Simulation summary

We ran LAK on r2SCAN geometries on an O atom (of a hydroxyl; neighbours Ga at 1.90 Å (which has 4 O), In at 2.12 Å (6 O); H at 1.004 Å; 1.0 Å from the defect) at interstitial H (charge -1; as a hydroxyl; nearest metals Ga at 2.5 Å, In at 2.5 Å, Ga at 2.6 Å, Ga at 3.0 Å and Ga at 3.0 Å) in amorphous In-Ga-Zn oxide (In:Ga:Zn = 2:3:1) (remark: such values missed their lab check; a learned potential made the glass; it may ionize in a larger cell; metals trap two of the electrons, and in HSE06 such forms are almost never as stable as charge +1) and found that its ¹⁷O NMR quadrupolar coupling parameter C_Q is 5.84 MHz and its asymmetry η_Q of the quadrupole coupling tensor is 0.72.
When an O atom (bonded to 1 In, 1 Ga and 1 Zn; 3.24 Å from the defect) at interstitial H (charge -1; as H on metal; nearest metals Zn at 1.7 Å, In at 2.0 Å, Zn at 2.1 Å, Ga at 2.7 Å and Ga at 3.4 Å) in amorphous InGaZnO4 generated with a cooling rate of 270 K/ps is calculated with DFT (r2SCAN) (remark: such values missed their lab check; a learned potential made the glass; usually not the lowest form at this charge), the ¹⁷O NMR quadrupolar coupling parameter C_Q is 4.88 MHz and the asymmetry η_Q of the quadrupole coupling tensor is 0.58.
We ran LAK on r2SCAN geometries on an O atom (bonded to 2 In and 2 Zn; 3.63 Å from the defect) (the lower in coupling of 2 such) at an O vacancy (charge 0; the missing O was bonded to 2 In and 2 Zn; nearest metals Zn at 1.7 Å, In at 1.8 Å, In at 2.0 Å, Zn at 2.4 Å and Zn at 3.1 Å) in amorphous 5:1:6 indium-gallium-zinc oxide (remark: such values missed their lab check; a learned potential made the glass; the sign means little, as η is near 1) and found that its ¹⁷O NMR quadrupolar coupling parameter C_Q is 1.97 MHz.
We ran DFT (r2SCAN) on an O atom (bonded to 3 In and 1 Ga; 3.43 Å from the defect) at an O vacancy (charge +2; the missing O was bonded to 1 In and 2 Ga; nearest metals Ga at 1.9 Å, In at 2.5 Å, Ga at 2.7 Å, In at 3.4 Å and Ga at 3.5 Å) in amorphous In-Ga-O with In:Ga = 1:1 (remark: such values missed their lab check; a learned potential made the glass; includes a lasting rearrangement of the glass) and found that its ¹⁷O NMR quadrupolar coupling parameter C_Q is 3.11 MHz and its asymmetry η_Q of the quadrupole coupling tensor is 0.19.
We ran r2SCAN with semicore states on an O atom (bonded to 1 In, 1 Ga and 1 Zn at 1.87 to 2.15 Å) in amorphous 2:2:1 indium-gallium-zinc oxide (quenched, defect-free, sample ID 8) (remark: such values missed their lab check; a learned potential made the glass) and found that its ¹⁷O NMR quadrupolar coupling parameter C_Q is 4.97 MHz.
When an O atom (bonded to 1 In and 3 Zn; to 1 Ga and 3 Zn without the defect; 2.61 Å from the defect) at an O vacancy (charge +2; the missing O was bonded to 1 In, 2 Ga and 1 Zn; nearest metals Zn at 2.0 Å, In at 2.1 Å, Ga at 2.2 Å, Ga at 2.3 Å and In at 3.7 Å) in amorphous 3:1:2 indium-gallium-zinc oxide is calculated with DFT (r2SCAN) (remark: such values missed their lab check; a learned potential made the glass; includes a lasting rearrangement of the glass), the ¹⁷O NMR quadrupolar coupling parameter C_Q is 4.68 MHz and the asymmetry η_Q of the quadrupole coupling tensor is 0.14.
When an O atom (bonded to 2 In and 2 Zn; 2.62 Å from the defect) at an O vacancy holding two H (charge 0; as two H on metals; the missing O was bonded to 2 In and 2 Zn; nearest metals Zn at 1.9 Å, Zn at 2.3 Å, In at 2.4 Å, In at 2.6 Å and Zn at 2.7 Å) in amorphous In-Zn-O with In:Zn = 1:3 is calculated with LAK on r2SCAN geometries (remark: such values missed their lab check; a learned potential made the glass; includes a lasting rearrangement of the glass), the ¹⁷O NMR quadrupolar coupling parameter C_Q is 3.05 MHz.
When an O atom (bonded to 1 In, 1 Ga and 1 Zn at 1.94 to 2.10 Å) in amorphous 2:1:1 indium-gallium-zinc oxide (quenched, defect-free, sample ID 1) is calculated with DFT (r2SCAN) (remark: such values missed their lab check; a learned potential made the glass), the ¹⁷O NMR quadrupolar coupling parameter C_Q is -2.39 MHz and the asymmetry η_Q of the quadrupole coupling tensor is 0.86.
We ran LAK on r2SCAN geometries on an O atom (bonded to 3 In and 1 Ga at 2.09 to 2.27 Å) in amorphous 4:1:1 indium-gallium-zinc oxide (quenched, defect-free, sample ID 2) (remark: such values missed their lab check; a learned potential made the glass) and found that its ¹⁷O NMR quadrupolar coupling parameter C_Q is -3.44 MHz.
When an O atom (bonded to 2 In and 2 Zn; 3.95 Å from the defect) at interstitial H (charge -1; as a hydroxyl; nearest metals In at 2.3 Å, Zn at 2.5 Å, In at 2.6 Å, Zn at 2.8 Å and In at 2.9 Å) in amorphous 4:2:3 indium-gallium-zinc oxide is calculated with DFT (r2SCAN) (remark: such values missed their lab check; a learned potential made the glass; metals trap two of the electrons, and in HSE06 such forms are almost never as stable as charge +1; includes a lasting rearrangement of the glass; the sign means little, as η is near 1), the ¹⁷O NMR quadrupolar coupling parameter C_Q is 1.77 MHz and the asymmetry η_Q of the quadrupole coupling tensor is 0.93.
We ran r2SCAN with semicore states on an O atom (bonded to 3 In at 2.00 to 2.14 Å) in In2O3 in the amorphous phase (quenched, defect-free, sample ID 1) (remark: such values missed their lab check; a learned potential made the glass) and found that its ¹⁷O NMR quadrupolar coupling parameter C_Q is 5.28 MHz.
When an O atom (bonded to 2 Ga and 2 Zn at 1.83 to 2.24 Å) in amorphous 2:1:2 indium-gallium-zinc oxide (quenched, defect-free, sample ID 3) is calculated with r2SCAN with semicore states (remark: such values missed their lab check; a learned potential made the glass), the ¹⁷O NMR quadrupolar coupling parameter C_Q is 4.72 MHz.
We ran LAK on r2SCAN geometries on an O atom (bonded to 1 Ga and 3 Zn; 3.32 Å from the defect) at an O vacancy (charge 0; the missing O was bonded to 1 Ga and 2 Zn; nearest metals Zn at 1.3 Å, Ga at 1.8 Å, Zn at 2.8 Å, Ga at 3.0 Å and Zn at 3.1 Å) in amorphous Ga-Zn-O with Ga:Zn = 2:1 (remark: such values missed their lab check; a learned potential made the glass; includes a lasting rearrangement of the glass) and found that its ¹⁷O NMR quadrupolar coupling parameter C_Q is 1.39 MHz.
We ran LAK on r2SCAN geometries on an O atom (bonded to 1 In and 3 Zn at 1.95 to 2.36 Å) in amorphous In-Zn oxide (In:Zn = 1:1) (defect-free, quenched sample 1) (remark: such values missed their lab check; a learned potential made the glass) and found that its ¹⁷O NMR quadrupolar coupling parameter C_Q is -1.40 MHz.
We ran LAK on r2SCAN geometries on an O atom (bonded to 2 In, 1 Ga and 1 Zn at 1.89 to 2.36 Å) in amorphous 2:1:3 indium-gallium-zinc oxide (quenched, defect-free, sample ID 2) (remark: such values missed their lab check; a learned potential made the glass) and found that its ¹⁷O NMR quadrupolar coupling parameter C_Q is 2.60 MHz.
When an O atom (bonded to 2 Ga and 1 Zn; 2.78 Å from the defect) at interstitial H (charge -1; as H on metal; nearest metals Ga at 1.6 Å, In at 2.4 Å, Zn at 2.9 Å, Ga at 2.9 Å and Ga at 3.0 Å) in amorphous 1:3:6 indium-gallium-zinc oxide is calculated with HSE06 on r2SCAN geometries (remark: such values missed their lab check; a learned potential made the glass; usually not the lowest form at this charge), the ¹⁷O NMR quadrupolar coupling parameter C_Q is 5.58 MHz.